First-principles data

With binary-encounter-Bethe (BEB) theory on G0W0 levels//ωB97X-D3(BJ), we obtain for gaseous CF3CH2CHF2 (name: 1,1,1,3,3-pentafluoropropane) (remark: not checked against measurements) a total EI cross section (200 eV) of 10.4 Å², a total EI cross section (500 eV) of 6.82 Å² and a total EI cross section (1000 eV) of 4.33 Å².
Calculations on gaseous SiHCl3 (name: trichlorosilane (TCS)) with binary-encounter-Bethe (BEB) theory on G0W0 levels//ωB97X-D3(BJ) (remark: not checked against measurements) yield a total EI cross section (200 eV) of 9.49 Å², a total EI cross section (500 eV) of 5.39 Å² and a total EI cross section (1000 eV) of 3.22 Å².
Calculations on gaseous BHCl2 (name: dichloroborane) with binary-encounter-Bethe (BEB) theory on G0W0 levels//ωB97X-D3(BJ) (remark: not checked against measurements) yield a total EI cross section (200 eV) of 6.45 Å², a total EI cross section (500 eV) of 3.69 Å² and a total EI cross section (1000 eV) of 2.21 Å².
With binary-encounter-Bethe (BEB) theory on G0W0 levels//ωB97X-D3(BJ), we obtain for gaseous FNO2 (name: nitryl fluoride) (remark: not checked against measurements) a total EI cross section (200 eV) of 4.98 Å², a total EI cross section (500 eV) of 3.27 Å² and a total EI cross section (1000 eV) of 2.08 Å².
With binary-encounter-Bethe (BEB) theory on G0W0 levels//ωB97X-D3(BJ), we obtain for gaseous GaCl(OH)2 (name: chlorodihydroxogallium) (remark: not checked against measurements) a total EI cross section (200 eV) of 8.27 Å², a total EI cross section (500 eV) of 5.27 Å² and a total EI cross section (1000 eV) of 3.34 Å².
With binary-encounter-Bethe (BEB) theory on G0W0 levels//ωB97X-D3(BJ), we obtain for gaseous WF4Cl2 (name: dichlorotetrafluorotungsten) (remark: not checked against measurements) a total EI cross section (200 eV) of 12.7 Å², a total EI cross section (500 eV) of 7.96 Å² and a total EI cross section (1000 eV) of 4.97 Å².